At the DFT-PBE level, antifluorite Li2Se (Fm-3m) (+0.5% biaxial strain in the (110) plane) shows a ΔE vs. the undeformed cell of 0.148 meV atom⁻¹ and a ⟨σ∥⟩ (tension positive) of 0.382 GPa.
According to DFT-PBEsol, SrCeH6 (R-3m) has a magnetic moment per atom of 0.02 μ_B/atom.
At the HSE06@PBE level, Cd2Hg2Cl3I5 (Pmm2) (+1% biaxial strain in the (001) plane) shows a calculated bandgap energy of 2.09 eV.
At the revPBE level, a sheet of ZrSnS4 shows a conduction band minimum below the vacuum level of 6.21 eV.
At the DFT-PBE level, Ba3SrNb2O9 (P-3m1) (-1.5% biaxial strain in the (0001) plane) (remark: doubtful) shows a hole effective mass (harmonic mean over directions) of 1.721 mₑ.
According to GW (G0W0@PBE), hawleyite (cadmium(II) sulfide) has a calculated min. direct gap of 1.998 eV. Measurements on it find a band gap of 2.4 eV (sphalerite).
At the TPSS level, manganese(II) telluride (Fm-3m) (spins alternating (001) planes) shows an average DOS within approximately ±0.4 eV of the Fermi level of 0.555 states/eV per atom and a maximum spin magnetic moment on a single atom of 4.030 μB. Experiment gives MnTe (NiAs type, P63/mmc) an ordered moment of 5 μB (for Mn).
According to GFN1-xTB (tight binding), Ga3AlAs4 (Pm) (-2% biaxial strain in the (001) plane) has a volume of 22.7 Å³/atom.